Computed values

DFT-r2SCAN run on SiC (space group P63mc), P on C's site at the C core of the basal 90° Shockley partial, 4H polytype, Burgers vector 1/3⟨1-100⟩, line along ⟨11-20⟩, glide plane (0001), core structure: glide set, with the double-period reconstruction, one defect per 12.3 Å of line (remark: this method missed its lab check in Si) finished: defect–dislocation binding energy at EF = EV + 0.48 eV, positive for attraction = 1.77 eV, defect–dislocation binding energy at EF = EV + 2.4 eV, positive for attraction = 2.29 eV
HSE06 on r2SCAN geometries run on Si (space group Fd-3m), interstitial Ni at the Frank partial of vacancy type, Burgers vector 1/3⟨111⟩, line along ⟨110⟩, fault plane (111), core structure: 5/7 ring, with every atom fourfold, one defect per 15.4 Å of line (remark: the same calculation in r2SCAN missed its lab check) finished: binding energy to the dislocation in charge state 0 (positive = attractive) = 0.66 eV
HSE06 on r2SCAN geometries run on GaAs (space group No. 216), Zn_Ga at the perfect screw dislocation, Burgers vector 1/2⟨110⟩, line along ⟨110⟩, core structure: glide set, reconstructed with a double period, one defect per 16.0 Å of line (remark: the same calculation in r2SCAN missed its lab check in Si) finished: binding energy to the dislocation in charge state -1 (positive = attractive) = 0.26 eV
DFT-r2SCAN run on AlAs (space group No. 216), Fe_Al substitutional defect at a 90° Shockley partial with Al core, Burgers vector 1/6⟨112⟩, line along ⟨110⟩, glide plane (111), core structure: glide set, with the double-period reconstruction, one defect per 16.1 Å of line (remark: this method missed its lab check in Si; includes the potential of a charged line, which depends on the cell) finished: defect–dislocation binding energy at EF = EV + 0.78 eV, positive for attraction = 0.92 eV, defect–dislocation binding energy at EF = EV + 1.29 eV, positive for attraction = 0.26 eV
RPBE on PBEsol geometries run on Nb (space group No. 229), substitutional Sb (Nb site) at the 1/2⟨111⟩ dislocation of edge character, b = 1/2⟨111⟩, ξ ∥ ⟨112⟩, (110) glide plane, defect repeated periodically every 8.0 Å along the line (remark: the same calculation in r2SCAN missed its lab check in other metals) finished: Eb to the dislocation, positive if attractive = 0.10 eV
DFT-r2SCAN run on GaN (space group No. 186), Ga-site Ca at a c-type TSD, b = [0001], line direction [0001], lowest-energy core found, one defect every 10.4 Å along the line (remark: this method missed its lab check in Si) finished: defect–dislocation binding energy at EF = EV + 1.02 eV, positive for attraction = 2.14 eV, defect–dislocation binding energy at EF = EV + 2.25 eV, positive for attraction = 1.74 eV
DFT-r2SCAN run on AlN (space group No. 186), N-site H at a c-type TSD, b = [0001], line direction [0001], lowest-energy core found, one defect every 10.0 Å along the line (remark: this method missed its lab check in Si) finished: defect–dislocation interaction energy at EF = Eg/2 above the VBM, attraction counted as positive, charge 0 at the core and +2 in bulk = 4.92 eV, binding energy to the dislocation in charge state +2 (positive = attractive) = 3.65 eV, binding energy to the dislocation in charge state +1 (positive = attractive) = 4.66 eV, binding energy to the dislocation in charge state 0 (positive = attractive) = 5.21 eV, binding energy to the dislocation in charge state -1 (positive = attractive) = 6.11 eV
r2SCAN on RPBE geometries run on Ni (space group No. 225), substitutional Sn (Ni site) at the 1/2⟨110⟩ dislocation of edge character, b = 1/2⟨110⟩, ξ ∥ ⟨112⟩, (111) glide plane, defect repeated periodically every 8.7 Å along the line (remark: this method missed its lab check) finished: Eb to the dislocation, positive if attractive = 0.70 eV
HSE06 on r2SCAN geometries run on ZnTe (space group No. 216), interstitial H at the core of the 30° Shockley partial dislocation with Zn core atoms, Burgers vector 1/6⟨112⟩, line along ⟨110⟩, glide plane (111), core structure: glide set, unreconstructed, one defect per 17.3 Å of line (remark: the same calculation in r2SCAN missed its lab check in Si; includes the potential of a charged line, which depends on the cell) finished: defect–dislocation binding energy at EF = EV + 0.5 eV, positive for attraction = 0.71 eV, defect–dislocation binding energy at EF = EV + 1.39 eV, positive for attraction = 2.00 eV
HSE06 on r2SCAN geometries run on ZnS (space group No. 216), Cl_S at the perfect screw dislocation, Burgers vector 1/2⟨110⟩, line along ⟨110⟩, core structure: shuffle set, in the middle of a six-membered ring, one defect per 15.2 Å of line (remark: the same calculation in r2SCAN missed its lab check in Si; the core shifts or is rebuilt, so it depends on the defects' spacing) finished: defect–dislocation binding energy at EF = EV + 0.13 eV, positive for attraction = 0.44 eV, defect–dislocation binding energy at EF = EV + 3.19 eV, positive for attraction = 1.14 eV
dielectric-dependent r2SCAN hybrid on r2SCAN geometries run on ZnO (space group No. 186), substitutional Sn on the Zn site at a pure-edge threading dislocation (b = a), Burgers vector 1/3⟨11-20⟩, line along [0001], glide plane (1-100), core structure: 8 ring, one defect per 10.4 Å of line (remark: the same calculation in r2SCAN missed its lab check in Si) finished: binding energy to the dislocation in charge state +2 (positive = attractive) = 1.17 eV
DFT-r2SCAN run on AlSb (space group No. 216), Cu_Al at the Sb core of the 30° Shockley partial dislocation, Burgers vector 1/6⟨112⟩, line along ⟨110⟩, glide plane (111), core structure: glide set, with its core atoms paired along the line, one defect per 17.5 Å of line (remark: this method missed its lab check in Si) finished: binding energy to the dislocation in charge state 0 (positive = attractive) = 0.80 eV
HSE06 on r2SCAN geometries run on BAs (space group No. 216), C_As substitutional defect at a 30° Shockley partial with As core, Burgers vector 1/6⟨112⟩, line along ⟨110⟩, glide plane (111), core structure: glide set, with its core atoms paired along the line, one defect per 13.5 Å of line (remark: the same calculation in r2SCAN missed its lab check in Si; includes the potential of a charged line, which depends on the cell) finished: binding energy to the dislocation in charge state -1 (positive = attractive) = 0.89 eV
DFT-r2SCAN run on C (space group No. 227), N dopant at an C lattice site, 1/2⟨110⟩{001} Lomer edge dislocation,, Burgers vector 1/2⟨110⟩, line along ⟨110⟩, glide plane (001), core structure: 5/7 ring, one defect per 10.1 Å of line (remark: this method missed its lab check in Si; may be much too strong, as the cell's other dislocations add to the shear; the crystal between the cell's cores is strongly sheared) finished: defect–dislocation binding energy at EF = EV + 0.05 eV, positive for attraction = 0.89 eV, defect–dislocation binding energy at EF = EV + 3.5 eV, positive for attraction = 3.16 eV
DFT-r2SCAN run on GaP (space group No. 216), oxygen on the phosphorus sublattice at the P-core Lomer dislocation, Burgers vector 1/2⟨110⟩, line along ⟨110⟩, glide plane (001), core structure: 5/7 ring, one defect per 15.4 Å of line (remark: this method missed its lab check in Si; includes the potential of a charged line, which depends on the cell; the crystal between the cell's cores is strongly sheared) finished: defect–dislocation interaction energy at EF = Eg/2 above the VBM, attraction counted as positive, charge -1 at the core and +1 in bulk = 1.78 eV, binding energy to the dislocation in charge state +1 (positive = attractive) = 1.44 eV, binding energy to the dislocation in charge state -1 (positive = attractive) = 2.18 eV
DFT-r2SCAN run on InP (space group No. 216), Sb_P at the In core of the 30° Shockley partial dislocation, Burgers vector 1/6⟨112⟩, line along ⟨110⟩, glide plane (111), core structure: glide set, with its core atoms paired along the line, one defect per 16.7 Å of line (remark: this method missed its lab check in Si) finished: defect–dislocation binding energy at EF = EV + 0.56 eV, positive for attraction = 0.35 eV, defect–dislocation binding energy at EF = EV + 1.01 eV, positive for attraction = 0.33 eV
dielectric-dependent r2SCAN hybrid on r2SCAN geometries run on GaSb (space group No. 216), interstitial Zn at the core of the 30° Shockley partial dislocation with Ga core atoms, Burgers vector 1/6⟨112⟩, line along ⟨110⟩, glide plane (111), core structure: glide set, with its core atoms paired along the line, one defect per 17.3 Å of line (remark: the same calculation in r2SCAN missed its lab check in Si; an electronic state is unsure) finished: binding energy to the dislocation in charge state 0 (positive = attractive) = 0.78 eV
HSE06 on r2SCAN geometries run on Ge (space group Fd-3m), Mn on Ge's site at the 90° Shockley partial, Burgers vector 1/6⟨112⟩, line along ⟨110⟩, glide plane (111), core structure: glide set, with the single-period reconstruction, one defect per 16.1 Å of line (remark: the same calculation in r2SCAN missed its lab check in Si; the clean core has a lower form, which was corrected for; an electronic state is unsure) finished: defect–dislocation binding energy at EF = EV + 0.04 eV, positive for attraction = 1.22 eV, defect–dislocation binding energy at EF = EV + 0.61 eV, positive for attraction = 0.94 eV
RPBE on PBEsol geometries run on W (space group No. 229), Fe_W at a ⟨100⟩-type edge dislocation, dislocation with b = ⟨100⟩ lying along ⟨011⟩ in the (011) slip plane, defect–image distance 8.9 Å along the line (remark: the same calculation in r2SCAN missed its lab check) finished: Eb to the dislocation, positive if attractive = 1.76 eV
r2SCAN on PBEsol geometries run on Zr (space group No. 194), Cr_Zr at the prismatic ⟨a⟩ edge dislocation, Burgers vector b = 1/3⟨11-20⟩, dislocation line ∥ [0001], glide plane (1-100), defect spacing along the line 10.2 Å (remark: this method missed its lab check in other metals; relaxed with another moment than this method's) finished: Eb to the dislocation, positive if attractive = 0.20 eV